First-principles data

[r2SCAN] TlCrGeS4 in Pm: density ρ = 4.68 g/cc, E_hull (compound itself excluded from the hull) = 52 meV atom⁻¹, atomization energy per atom = 3.68 eV/atom
[r2SCAN] GaSrSbO in P6_3mc, #186: density ρ = 5.16 g/cc, E_hull (compound itself excluded from the hull) = -45 meV atom⁻¹, atomization energy per atom = 4.16 eV/atom
[r2SCAN] RuIr in P-6m2: density ρ = 17.58 g/cc, E_hull (compound itself excluded from the hull) = 21 meV atom⁻¹, atomization energy per atom = 6.74 eV/atom, density of states at the Fermi level = 0.88 per eV per atom
[r2SCAN] Pb3Zr5Sb in P6_3/mcm, #193: density ρ = 9.57 g/cc, E_hull (compound itself excluded from the hull) = -2 meV atom⁻¹, atomization energy per atom = 4.88 eV/atom, density of states at the Fermi level = 0.41 per eV per atom
[r2SCAN] BaSb2Po5 in P4/mmm, #123: density ρ = 7.80 g/cc, E_hull (compound itself excluded from the hull) = 170 meV atom⁻¹, atomization energy per atom = 2.58 eV/atom, density of states at the Fermi level = 0.45 per eV per atom
[PBEsol] V4LiN5 in C2/m, #12: density ρ = 5.64 g/cc, density of states at the Fermi level = 0.50 per eV per atom
[r2SCAN+rVV10] Pb2NaSbTe4 in Cm, #8: density ρ = 6.78 g/cc, E_hull (compound itself excluded from the hull) = 8 meV atom⁻¹, atomization energy per atom = 3.02 eV/atom
[r2SCAN] SnAgNaO3 in C2/m, #12: density ρ = 6.40 g/cc, E_hull (compound itself excluded from the hull) = 55 meV atom⁻¹, atomization energy per atom = 4.03 eV/atom
[r2SCAN] orthorhombic SnS in Pnma, #62: density ρ = 4.90 g/cc, E_hull (compound itself excluded from the hull) = -79 meV atom⁻¹, atomization energy per atom = 3.60 eV/atom [experiment: density = 5.08 g/cm³ (orthorhombic), cohesive energy = 682 kJ/mol (heats of formation)]
[r2SCAN+rVV10] PbZnVO5H in P2_12_12_1, #19: density ρ = 6.32 g/cc, E_hull (compound itself excluded from the hull) = -42 meV atom⁻¹, atomization energy per atom = 4.87 eV/atom [experiment: PbZnVO5H (descloizite, Pnma): density = 6.2 g/cm³ (from specific gravity)]
[r2SCAN] BeGeF6 in R-3, #148: density ρ = 4.15 g/cc, E_hull (compound itself excluded from the hull) = 43 meV atom⁻¹, atomization energy per atom = 4.48 eV/atom
[r2SCAN] PdLi in Cmmm, #65: density ρ = 6.83 g/cc, E_hull (compound itself excluded from the hull) = 21 meV atom⁻¹, atomization energy per atom = 3.23 eV/atom, density of states at the Fermi level = 0.27 per eV per atom